Computed values

PBE0-D3(BJ)//ωB97X-D3(BJ) run on dissociative electron attachment to gas-phase GeCl3(NC4H8) producing GeCl3⁻ and NC4H8, ligand: pyrrolidino (remark: not checked against measurements) finished: thermochemical threshold at 0 K = -0.86 eV
LAK on r²SCAN geometries run on amorphous In-Zn-O with In:Zn = 1:5, H atom (neighbours Zn at 1.84 Å (which has 4 O), In at 2.00 Å (4 O); nearest O at 2.60 and 2.72 Å) at an O vacancy holding one H (charge 0; as H on metal; the missing O was bonded to 2 In and 1 Zn; nearest metals In at 2.3 Å, Zn at 2.5 Å, Zn at 2.6 Å, In at 2.7 Å and In at 2.8 Å) (remark: a learned potential made the glass; the structure isn't a minimum in HSE06; this form is never the stable one in HSE06) finished: spin-up minus spin-down s-electron count in the atomic PAW sphere = 0.017 electrons
a collision-limit estimate on r²SCAN-D4//PBE0-D3(BJ) run on gas-phase reaction Cr(CO)5(SMe2) → Cr(CO)5 + Me2S (remark: not checked against measurements) finished: log10 of the upper limit to the high-pressure-limit rate constant (s⁻¹) at 200 °C = 2.9, log10 of the upper limit to the high-pressure-limit rate constant (s⁻¹) at 300 °C = 5.7, log10 of the upper limit to the high-pressure-limit rate constant (s⁻¹) at 400 °C = 7.6
optB88-vdW//rev-vdW-DF2 run on adlayer of ScCp on Al/Sc-terminated Al3Sc(111), 2.03 nm² surface supercell (remark: not checked against measurements) finished: average formation energy per adsorbate at a coverage of 3.4 nm⁻², relative to bulk Sc and gas-phase CH4 and H2 = 3.48 eV, average formation energy per adsorbate at a coverage of 3.9 nm⁻², relative to bulk Sc and gas-phase CH4 and H2 = 3.58 eV, average formation energy per adsorbate at a coverage of 4.4 nm⁻², relative to bulk Sc and gas-phase CH4 and H2 = 3.66 eV
r²SCAN run on theta-aluminum oxide, H–H complex (H_i–H_i), lowest-energy configuration for each charge state (remark: not checked against measurements) finished: algebraically smallest eigenvalue of Pij, the elastic dipole tensor, in the 0 charge state (positive if the crystal expands) = 5.4 eV, intermediate principal elastic dipole component, charge 0 (sign convention: positive = expansive) = 6.3 eV, largest principal value of the elastic dipole tensor in charge state 0 (positive for lattice expansion) = 10.7 eV
r²SCAN run on m-hafnia, As-on-Hf substitution, charge -1, atom: O with 3 Hf at 2.08 to 2.13 Å and 1 As at 2.60 Å, 2.6 Å from the defect finished: ground-state partial charge on oxygen from Bader analysis = -1.30 e, Δq_Bader(O) relative to the pristine bulk = 0.05 e
transition-state theory on r²SCAN+rVV10 run on a single Mo adatom on Ru(0001) with Mo in a quarter of its top layer (remark: not checked against measurements; the added element's arrangement is assumed) finished: k_hop per path along the easiest direction (T = 25 °C) = 4.9e-05 s⁻¹, k_hop per path along the easiest direction (T = 100 °C) = 0.12 s⁻¹, k_hop per path along the easiest direction (T = 250 °C) = 890 s⁻¹, k_hop per path along the easiest direction (T = 400 °C) = 120000 s⁻¹
rev-vdW-DF2//PBE0-D3(BJ) run on the gas-phase reaction Cu(acac)2 → Cu(CH3C(O)CHCO)(acac) + CH3, acac: acetylacetonate (remark: not checked against measurements) finished: enthalpy of reaction at 298 K = 274.4 kJ/mol
HSE06-D3//r²SCAN+rVV10 run on HCl on β-Si3N4(0001) with 6.0 F and 6.0 NH per nm², associative (non-dissociative) adsorption at 0.67 nm⁻² (remark: not checked against measurements) finished: ΔE_ads (negative means binding) = -0.28 eV
r²SCAN run on diamond-cubic Ge (space group Fd-3m), B on Ge's site next to interstitial F, at the measured lattice, charge 0, atom: B with 1 F at 1.50 Å and 3 Ge at 2.13 to 2.14 Å, part of the defect finished: ground-state partial charge on boron from Bader analysis = 0.34 e
rev-vdW-DF2 run on bare Mo(110), ordered monolayer of the thiol C11H22S (R-SH → RS* + ½ H2, R = undec-10-enyl), 4.09 molecules per nm², 2 per cell (remark: this kind of calculation missed its lab check) finished: monolayer thickness d between the uppermost atoms of the uncoated substrate and of the molecules, neglecting H = 12.2 Å
transition-state theory on optB88-vdW//r²SCAN+rVV10 run on clean Cu(100), tetrakis(ethylmethylamido)hafnium adsorbed, 1.01 nm² surface unit cell (remark: not checked against measurements; crowded by its periodic images) finished: molecular desorption activation energy from the local Arrhenius slope at 250 °C = 1.75 eV, decadic logarithm of the molecular desorption rate constant in s⁻¹ at 150 °C = 1.8, decadic logarithm of the molecular desorption rate constant in s⁻¹ at 250 °C = 5.8, decadic logarithm of the molecular desorption rate constant in s⁻¹ at 350 °C = 8.5, decadic logarithm of the molecular desorption rate constant in s⁻¹ at 450 °C = 10.4
PBE0-D3(BJ)//ωB97X-D3(BJ) run on polar dissociation of an isolated Mo(CO)2(NH3) molecule to Mo(CO)(NH3)⁻ and CO⁺ by electron impact (remark: not checked against measurements; the double hybrid and the other functionals disagree; a ground state's spin is unsure) finished: thermochemical threshold at 0 K = 15.37 eV
ωB97M-V//r²SCAN+rVV10 run on hydroxylated monoclinic ZrO2(-111), with 4.5 bridging OH per nm², carrying the product of O-H* + MoO2Cl2 → O-MoO2Cl* + HCl, reaction MoO2Cl* + H2 → MoHO2* + HCl, 1.33 nm² cell (remark: not checked against measurements; the precursor's own reaction is doubtful) finished: energy barrier with respect to the adsorbed state = 1.85 eV, ETS − E(separated reactants) = 1.64 eV, reaction energy from the separated reactants to the adsorbed products = 1.26 eV, energy of the separated products relative to the separated reactants = 1.39 eV, byproduct desorption energy, E_des = 0.12 eV
HISS + transition-state theory with r²SCAN prefactors run on interstitial hydrogen in amorphous indium tin oxide (In:Sn = 9:1), 153-atom supercell, sample 5 (remark: a learned potential made the glass; the activation energy is too high, to judge by measurements) finished: log D (base 10, D in cm²/s) for the +1 charge state at 100 °C = -16.0, log D (base 10, D in cm²/s) for the +1 charge state at 200 °C = -13.1, log D (base 10, D in cm²/s) for the +1 charge state at 300 °C = -11.3, log D (base 10, D in cm²/s) for the +1 charge state at 400 °C = -10.1
r²SCAN-D4/SMD//B3LYP-D4 run on Ge–Si oxidation by HO2⁻(aq) in SiGe modeled as the Ge(SiH3)(OH)2-SiH3 cluster, with 3 extra water molecules treated explicitly, 1 mol L⁻¹ etchant, oxidation via a multistep mechanism (remark: this method missed its lab check) finished: Gibbs energy of the fourth transition state relative to the separated reactants (Ge-O forms and O-O breaks, 25 °C) = 1.7 kJ/mol, ΔG(separated reactants → product complex) at 25 °C = -460.6 kJ/mol
HSE06 on r²SCAN geometries run on amorphous mixed oxide of indium, gallium and zinc in the atomic proportions 5:1:3, Ga atom (bonded to 5 O; 2.71 Å from the defect) at interstitial H (charge -1; as a hydroxyl; nearest metals In at 2.4 Å, In at 2.6 Å, In at 2.6 Å, Ga at 2.7 Å and In at 3.0 Å) (remark: such values missed their lab check; a learned potential made the glass; the structure isn't a minimum in HSE06; it may ionize in a larger cell; metals trap two of the electrons, and in HSE06 such forms are almost never as stable as charge +1) finished: ⁷¹Ga QCC (C_Q) = -20.4 MHz
HSE06 run on Cu2O (space group Pn-3m), Zn on Cu's site, in its lowest form at each charge (remark: not checked against measurements) finished: charge-state transition level (0/+1) referenced to the VBM = 1.38 eV, d(ET − EV)/dp, +1/0 level = 4 meV/GPa, d[EC − ε(+1/0)]/dP = 19 meV/GPa
ωB97M-V//ωB97X-D3(BJ) run on gas-phase release of a singly charged chlorine cation from NbFCl⁺ to form NbF (remark: not checked against measurements) finished: dissociation energy at 0 K = 10.11 eV
r²SCAN+rVV10 run on MeNH2 adsorbed on amorphous SiO2 with 4.1 OH per nm², coverage 0.69 per nm², intact (remark: this method missed its lab check; one small patch, and a learned potential made the glass; the surface is metastable, as it has a lower form) finished: ΔE_ads (negative means binding) = -1.00 eV
ωB97M(2)//PBE0-D3(BJ) run on gas-phase reaction As(NHMe)3 → AsH(NHMe)2 + HN=CH2 (remark: not checked against measurements) finished: enthalpy of reaction at 298 K = 115.6 kJ/mol
r²SCAN+rVV10//rev-vdW-DF2 run on surface step SiO(ads) → O(ads) + Si(ads) on CoSi2(111) with Si termination (remark: the same calculation in rev-vdW-DF2 missed its lab check) finished: energy barrier for the surface reaction from the adsorbed initial state = 1.09 eV, Ea,app (from the gas-phase reactant) = -1.75 eV
ωB97X-D3(BJ) run on gaseous ZnCl(OH)⁺, doublet, cation of: chloro(hydroxo)zinc finished: d(Zn–Cl) = 2.036 Å, d(Zn–O) = 1.957 Å, Cl–Zn–O angle = 179 degrees
r²SCAN run on amorphous In-Zn-O with In:Zn = 2:1, Zn atom (bonded to 4 O; 3.90 Å from the defect) at interstitial H (charge +1; as a hydroxyl; nearest metals In at 2.6 Å, In at 2.6 Å, Zn at 2.7 Å, Zn at 2.8 Å and Zn at 3.0 Å) (remark: such values missed their lab check; a learned potential made the glass; includes a lasting rearrangement of the glass) finished: C_Q (e²qQ/h) of ⁶⁷Zn = -21.3 MHz, quadrupolar asymmetry parameter ηQ = 0.10